compound & space group & case & method & remark & formation energy [eV] \\
\hline
HfWCN & P3m1 & neutral $\mathrm{H_{i}}$ center, pure-element reservoirs, 36-atom supercell & DFT (PBE) & - & -0.26 \\
In$_{3}$GaSe$_{4}$ & P3m1 & neutral $\mathrm{v_{In}}$ center (site 3 of 3), pure-element reservoirs, 32-atom supercell & PBE+D3(BJ) & doubtful & 2.54 \\
MoReS$_{2}$Te$_{2}$ & Imm2 & neutral $\mathrm{v_{Mo}}$ center, pure-element reservoirs, 24-atom supercell & DFT (r2SCAN) & - & 2.86 \\
Sn$_{3}$SiO$_{8}$ & Cmmm & neutral $\mathrm{H_{i}}$ center, pure-element reservoirs, 24-atom supercell & DFT (PBEsol) & - & 0.93 \\
PdCo$_{3}$Si$_{8}$ & Cmmm & neutral $\mathrm{N_{i}}$ center, pure-element reservoirs, 24-atom supercell & DFT-LDA & - & 0.98 \\
In2Ga2AlAs5 & R3m & neutral In-on-As antisite (next to 1 Al and 3 In), 40-atom cell, from the pure elements & r2SCAN+D3(BJ) & doubtful: it includes the strain energy of another functional's geometry & 2.45 \\
SrAgAs & P6$_{3}$/mmc & neutral $\mathrm{F_{i}}$ center, pure-element reservoirs, 24-atom supercell & DFT (PBEsol) & doubtful: it includes the strain energy of another functional's geometry & -3.55 \\
Cd2SeTe & R3m & neutral Te-on-Se antisite, 28-atom cell, from the pure elements & DFT (r2SCAN) & - & 0.33 \\
Al2TeSe & - & neutral Te vacancy in a sheet, 36-atom cell, from the pure elements & PBE+D3(BJ) & doubtful: it includes the strain energy of another functional's geometry & 1.91 \\
TaWMo2Se8 & Pmm2 & neutral Mo interstitial, 24-atom cell, from the pure elements & DFT-LDA & doubtful: it includes the strain energy of another functional's geometry & 4.27 \\
Mg$_{2}$TaMoO$_{6}$ & R3 & neutral $\mathrm{v_{Mg}}$ center (site 1 of 2), pure-element reservoirs, 40-atom supercell & DFT (PBEsol) & not the ground state & 2.63 \\
rock-salt PbTe & Fm-3m & neutral $\mathrm{Te_{Pb}}$ center, Te-rich case, periodic cell with 32 atoms & revTPSS & doubtful: it includes the strain energy of another functional's geometry & 1.04 \\
CdGa$_{2}$O$_{4}$ spinel & - & neutral $\mathrm{v_{Cd}}$ center, pure-element reservoirs, 28-atom supercell & DFT-LDA & doubtful: it includes the strain energy of another functional's geometry & 6.13 \\
TaNbN$_{2}$ & P-3m1 & neutral $\mathrm{v_{Nb}}$ center, pure-element reservoirs, 32-atom supercell & DFT (PBEsol) & - & 2.32 \\
Na$_{6}$Cl$_{5}$Br & C2/m & neutral $\mathrm{Br_{Cl}}$ center (site 1 of 3), pure-element reservoirs, 36-atom supercell & PBE+D4 & doubtful: it includes the strain energy of another functional's geometry & 0.42 \\
HfPt$_{2}$Se$_{6}$ & P-3m1 & neutral $\mathrm{O_{i}}$ center, pure-element reservoirs, 36-atom supercell & PBE+D3(BJ) & doubtful & -1.07 \\
kochkarite (PbBi$_{4}$Te$_{7}$) & - & neutral $\mathrm{Pb_{Te}}$ center (site 4 of 4), pure-element reservoirs, 36-atom supercell & DFT-LDA & doubtful: it includes the strain energy of another functional's geometry & 1.85 \\
KHgSb & P6$_{3}$/mmc & neutral $\mathrm{Hg_{Sb}}$ center, pure-element reservoirs, 24-atom supercell & DFT (PBE) & doubtful & 0.67 \\
IrRhPt6 & P-6m2 & neutral Pt vacancy (site 1 of 2), 24-atom cell, from the pure elements & DFT (PBE) & doubtful: it includes the strain energy of another functional's geometry & 0.69 \\
W$_{4}$S$_{5}$Se$_{3}$ & P3m1 & neutral $\mathrm{v_{S}}$ center (site 1 of 5), pure-element reservoirs, 36-atom supercell & DFT (r2SCAN) & doubtful: it includes the strain energy of another functional's geometry & 3.24 \\
GeSi$_{2}$N$_{4}$ & Cc & neutral $\mathrm{Si_{i}}$ center, pure-element reservoirs, 28-atom supercell & DFT (r2SCAN) & doubtful: it includes the strain energy of another functional's geometry & 7.59 \\
Sn$_{2}$Ge$_{3}$SiN$_{8}$ & C2/m & neutral $\mathrm{Li_{i}}$ center, pure-element reservoirs, 28-atom supercell & MACE-MPA-0 (machine-learned potential) & - & 0.89 \\
Fe3CoPt5Ni3 & P2/m & neutral Ni vacancy (next to 1 Co, 4 Fe and 7 Pt), 24-atom cell, from the pure elements & PET-OMat-S (machine-learned potential) & - & 1.55 \\
HfTi$_{2}$N$_{3}$ & P-3m1 & neutral $\mathrm{B_{i}}$ center, pure-element reservoirs, 24-atom supercell & DFT-LDA & doubtful: it includes the strain energy of another functional's geometry & 4.25 \\
NbSnS$_{4}$ & P3m1 & neutral $\mathrm{v_{Nb}}$ center, pure-element reservoirs, 24-atom supercell & PET-MAD-S 1.6 (machine-learned potential) & doubtful: it includes the strain energy of another functional's geometry & 5.07 \\
Sn$_{2}$GeSi$_{7}$ & Imm2 & neutral $\mathrm{v_{Si}}$ center (site 3 of 7), pure-element reservoirs, 30-atom supercell & DFT (r2SCAN) & - & 1.84 \\
Mo3S4Te2 & - & neutral S vacancy (site 3 of 4) in a sheet, 27-atom cell, from the pure elements & DFT-LDA & doubtful: it includes the strain energy of another functional's geometry & 3.56 \\
InAlN$_{2}$ & P3m1 & neutral $\mathrm{Al_{i}}$ center, pure-element reservoirs, 36-atom supercell & MACE-MPA-0 (machine-learned potential) & - & 2.51 \\
2H-SiGe & - & neutral $\mathrm{v_{Ge}}$ center, Ge-rich case, periodic cell with 48 atoms & DFT (PBE) & - & 3.29 \\
Ni$_{7}$Ag & Fm-3m & neutral $\mathrm{Ag_{Ni}}$ center (next to 2 Ag and 10 Ni), Ni-rich case, periodic cell with 32 atoms & DFT (PBEsol) & - & -0.44 \\
tetragonal HfH$_{2}$ & - & neutral $\mathrm{v_{H}}$ center, H-rich case, periodic cell with 48 atoms & DFT (PBEsol) & - & 0.77 \\
LiSbSe$_{2}$ & R-3m & neutral $\mathrm{v_{Sb}}$ center, pure-element reservoirs, 28-atom supercell & PET-OMAD-S (machine-learned potential) & - & 1.70 \\